DFT results

zinc-blende InSb in F-43m was studied in optB88-vdW, where its longitudinal acoustic velocity (vL) equals 3.40 km s⁻¹, its transverse sound speed cT equals 1.86 km s⁻¹ and its characteristic Debye temperature Θ equals 185 K. In the lab, it shows a longitudinal speed of sound of 3.8 km/s, a transverse speed of sound of 1.91 km/s (293 K) and a Debye temperature of 202 K.